We ran r²SCAN on LiScHfCoCu2Al3 (Pm) and found that its volume is 15 Å³/atom.
We ran r²SCAN on AlPt (P63/mmc) and found that its volume is 17 Å³/atom.